We ran LAK on r²SCAN geometries on the screw-oriented perfect dislocation in InAs [F-43m] (dislocation with b = 1/2⟨110⟩ lying along ⟨110⟩, lowest-lying core structure located, periodic dipole model, 21 Å between cores) (remark: not checked against measurements; a split core, whose energy depends on the cell; the lowest core is split in two, so its energy depends on the cell) and found that its line energy (core and elastic parts) is 0.635 eV/Å.
We ran a mean-field microkinetic model on r²SCAN+rVV10//rev-vdW-DF2 (worse than guessing on published processes) on thermal ALD of CoAl on Al/Co-terminated CoAl(110) from Co(Me-amd)2, then AlH3(N(CH3)3) (doses: 10 Pa for 2 s then 100 Pa for 10 s, with 5 s purges, Me-amd: N,N'-dimethylacetamidinate) (remark: this model missed its lab check; the model has no sink for the precursor's carbon, so any that stays limits growth; the precursor may be bound too weakly, as this method favours another spin; the slab's lower magnetic state isn't used; the cycles deposit an excess of the co-reactant's metal, off the film's composition, with solid AlN favoured; the co-reactant alone keeps depositing its own metal) and found that its net Al growth per cycle (200 °C) is 4.3e+06 atoms/nm², its net Co growth per cycle (200 °C) is 0.35 atoms/nm², its net Al growth per cycle (400 °C) is 410000 atoms/nm² and its net Co growth per cycle (400 °C) is 0.17 atoms/nm².
We ran TASK on r²SCAN geometries on SiGe (F-43m) at a substitutional C doping level of 2.2×10²⁰ cm⁻³ (Ge-site dopant fraction x = 0.926%) (long-range-ordered alloy, regularly spaced neutral dopants, constrained to the pristine r2SCAN cell, no SO coupling) (remark: not checked against measurements) and found that its band velocity relative to the undoped band's (corrected for the array's band folding, conduction band, at the level that one electron per dopant would reach) is 0.98, its spectral weight kept by the unfolded band (conduction band, at the level that one electron per dopant would reach) is 94 %, its share of the band on C (conduction band, at the level that one electron per dopant would reach) is 0.4 % and its share of the band on the replaced atom before doping (conduction band, at the level that one electron per dopant would reach) is 0.5 %.
When atomic H adsorbed on bare tetragonal SrTiO3(001), SrO-ended (coverage 0.83 per nm²) is calculated with rev-vdW-DF2//r²SCAN+rVV10 (remark: not checked against measurements; a self-trapped state could be lower; the gap nearly closes, so it's sensitive to the cell and method; the real surface's reconstruction is left out; a bond of the surface opens), the adsorption energy (negative if bound) is -2.36 eV and the adsorption energy (against half a free H2 molecule) is 0.07 eV.